| formula | symmetry | system | theory | calculated E_gap [eV] | experiment |
|---|---|---|---|---|---|
| tetragonal vanadium molybdenum sulfide V2MoS6 | No. 136 | at 15 GPa | PBEsol | 0.00 | - |
| rhombohedral yttrium oxide Y2O3 | No. 167 | - | HSE06 | 6.03 | Y2O3 (Ia-3): band gap 5.6 eV (approximate) |
| orthorhombic lead titanium tin oxide Pb2TiSnO6 | No. 38 | +6.75% shear strain between [001] and [010] | PBEsol+U | 2.03 | - |
| cubic ordered Al0.75In0.25N | No. 215 | at 4.5 GPa | GW (G0W0 from PBE) | 3.85 | - |
| monoclinic AgCu2Sn intermetallic | No. 6 | +0.8% uniaxial strain along [010] | LDA | 0.00 | - |
| monoclinic ZrMo2O8 | No. 15 | - | HSE06@PBE | 4.64 | - |
| h-BN | P63/mmc | +1% uniaxial strain along [11-20] | GW (G0W0 from PBE) | 5.04 | unstrained BN (hexagonal, P63/mmc): band gap 6.4 eV (approximate) |
| Au4NCl | I-4m2 | - | r2SCAN | 0.00 | - |
| monoclinic Y2C2N4O | No. 15 | +1% biaxial strain in the (001) plane | HSE06@PBE | 4.82 | - |
| trigonal FeMoPBi | No. 156 | +1.12% shear strain between [0001] and [1-100] | PBE | 0.00 | - |
| monoclinic ordered CoGe0.5Si0.5 | No. 4 | - | r2SCAN | 0.00 | - |
| fluorite-type NiSi2 | - | +1.2% uniaxial strain along [001] | PBEsol | 0.00 | - |